{"formula": "beta-Ca2SiO4", "sg": "P21/c", "xc": "r2SCAN meta-GGA", "band edge's slope at 300 K (valence edge at a fixed lattice) [meV/K]": 0.85, "band edge's zero point shift (valence edge at a fixed lattice) [meV]": 574, "band edge's shift at 300 K (valence edge at a fixed lattice) [meV]": 722}